Computed values

formula & space group & method & closest atom–atom distance [angstrom] \\
\hline
NiV$_2$S$_4$ & C2/m, no. 12 & DFT-r2SCAN & 2.284 \\
Cr2Rh5 & C2/c & DFT-r2SCAN & 2.501 \\